DFT results

triclinic K2N2O5 (space group P1), selenium substitutional on oxygen (site 2 of 5), 1 in every 20 substituted by HSE06 => average distance from the dopant site to its nearest neighbor 1.859 Å, relative variation of the volume per atom 3.577 %
triclinic K3ZnF6 (space group P-1), oxygen substitutional on fluorine (site 1 of 3), 1 in every 18 substituted by r²SCAN => average distance from the dopant site to its nearest neighbor 1.444 Å, relative variation of the volume per atom -0.100 %
Föppl-structure LiO, germanium substitutional on oxygen, 1 in every 16 substituted by PBEsol => average distance from the dopant site to its nearest neighbor 1.753 Å, relative variation of the volume per atom 24.71 %
Cs2TlTiCl6 (space group R-3), Te substituting for Cl, 1 in 18 by r²SCAN => average distance from the dopant site to its nearest neighbor 2.548 Å, relative variation of the volume per atom 1.607 %
rhombohedral SrCa2TeO6 (space group R-3), fluorine substitutional on oxygen, 1 in every 18 substituted by HSE06 (remark: doubtful: a label or description may not fit the structure that was computed) => average distance from the dopant site to its nearest neighbor 2.224 Å